According to rev-vdW-DF2//r2SCAN+rVV10, tBuNHNH2 adsorbed on hydroxylated α-Al2O3(0001), with 15.3 bridging OH per nm² (0.73 intact molecules per nm²) (remark: not checked against measurements) has an E_ads (negative for stable adsorption) of -0.85 eV.
According to HSE06-D3//r2SCAN+rVV10, P(NMe2)3 adsorbed on α-cristobalite SiO2(101) with 4.9 single silanols per nm² (0.61 intact molecules per nm²) (remark: the same calculation in r2SCAN+rVV10 missed its lab check) has an E_ads (negative for stable adsorption) of -0.98 eV.
According to optB88-vdW//rev-vdW-DF2, ScCl3_ad on the Al3Sc(111) facet terminated by both Al and Sc and already bearing H adatoms at an areal density of 10.3 nm⁻² (supercell area of 1.16 nm²) (remark: the same calculation in rev-vdW-DF2 missed its lab check on clean surfaces) has an adsorption energy (negative values indicate binding) of -2.65 eV and an adsorption energy difference from the bare surface (positive if weaker) of 0.41 eV.
At the RPA@PBEsol//r2SCAN+rVV10 level, RuCp2 adsorbed on bare monoclinic HfO2(-111) (0.76 intact molecules per nm²) (remark: not checked against measurements) shows an E_ads (negative for stable adsorption) of -0.73 eV.
According to rev-vdW-DF2//r2SCAN+rVV10, CF4 adsorbed on Si(111), with one H on each top Si atom (coverage 0.87 per nm², intact) (remark: not checked against measurements) has an E_ads (negative for stable adsorption) of -0.11 eV.
At the optB88-vdW//rev-vdW-DF2 level, NO adsorbed on the (0001) face of ruthenium with an existing adlayer of 1.9 EtCp/nm² (supercell area of 1.59 nm²) (remark: the same calculation in rev-vdW-DF2 missed its lab check on clean surfaces) shows an adsorption energy (negative values indicate binding) of -2.97 eV.
At the r2SCAN+rVV10//rev-vdW-DF2 level, the MoO2 adsorbate on Mo(111) (remark: the same calculation in rev-vdW-DF2 missed its lab check) shows an adsorption energy (negative values indicate binding) of -7.72 eV and an E_form (ref. Mo(s), H2O(g), H2(g)) of -3.27 eV.